Computed values

Within r2SCAN0, Hf3ZrIr4As4 (space group P-43m) is found to have an average volume per atom of 18.6 A^3/atom. Within PBEsol, ordered Mg0.6Hg0.4Se (space group R3m) (lattice parameters set to Cd3Hg2Se5 values) is found to have a minimum optical phonon frequency ω_min at the Γ point (imaginary modes negative) of 18.96 cm^-1.